AuPt3La4 (space group Pm-3m), Au_La^0 center (next to 2 Au and 4 Pt), 32-atom host supercell, chemical potentials taken from the elemental phases | PET-MAD-S 1.6 (machine-learned potential) | formation energy 2.0 eV
Al2In5As4Sb3 (space group Cm), As_Sb^0 center (next to 4 In), 28-atom host supercell, chemical potentials taken from the elemental phases | r2SCAN | formation energy -0.4 eV
Hg4Se3Te (space group Pmn21), Se_Te^0 center, 32-atom host supercell, chemical potentials taken from the elemental phases | PBEsol | formation energy -0.1 eV
CsBC4N4 (space group C2/c), V_C^0 center, 40-atom host supercell, chemical potentials taken from the elemental phases | MACE-MPA-0+D3(BJ) (machine-learned potential) | formation energy 2.2 eV
In2Ga2BAs5 (space group Cm), neutral As vacancy (site 5 of 5), 50-atom cell, from the pure elements | MACE-MPA-0 (machine-learned potential) | formation energy 0.9 eV
CdHgS2 (space group I-42d), neutral S vacancy, 32-atom cell, from the pure elements | vdW-DF2 (remark: doubtful: it includes the strain energy of another functional's geometry) | formation energy 0.8 eV
Cu3Ag7 (space group R-3m), V_Cu^0 center (12-fold site), 40-atom host supercell, Cu-rich regime | SOGGA (remark: doubtful: it includes the strain energy of another functional's geometry) | formation energy 1.2 eV
Al7Ni3CoRh3 (space group P1), V_Ni^0 center (next to 8 Al, 2 Ni and 4 Rh), 28-atom host supercell, chemical potentials taken from the elemental phases | MACE-MPA-0 (machine-learned potential) | formation energy 1.1 eV
CoLiCs2C6N6 (space group Fm-3m), V_Cs^0 center, 32-atom host supercell, chemical potentials taken from the elemental phases | HSE06 (remark: doubtful: it includes the strain energy of another functional's geometry) | formation energy 6.2 eV
HgCdRbCsSb2 (space group P3m1), H_i^0 center, 24-atom host supercell, chemical potentials taken from the elemental phases | HSE06 (remark: doubtful: it includes the strain energy of another functional's geometry) | formation energy 1.0 eV
MoHfSb4 (space group Cm), Sb_i^0 center, 48-atom host supercell, chemical potentials taken from the elemental phases | r2SCAN-L (remark: doubtful: it includes the strain energy of another functional's geometry) | formation energy 4.2 eV
ZnFr2Se2 (space group Ibam), Fr_i^0 center, 30-atom host supercell, chemical potentials taken from the elemental phases | PBEsol | formation energy 1.7 eV
CoAsO4 (space group Pnc2), Co_As^0 center, 48-atom host supercell, chemical potentials taken from the elemental phases | PBEsol | formation energy 0.7 eV
In7AsSb6 (space group I-4m2), V_In^0 center (site 2 of 4), 28-atom host supercell, chemical potentials taken from the elemental phases | PET-OMAD-S (machine-learned potential) | formation energy 2.2 eV
RhLa6P2S3 (space group C2/m), V_P^0 center, 36-atom host supercell, chemical potentials taken from the elemental phases | PBEsol | formation energy 3.8 eV
ZrHf3C3N (space group Cm), V_C^0 center (site 3 of 6), 48-atom host supercell, chemical potentials taken from the elemental phases | r2SCAN | formation energy 2.1 eV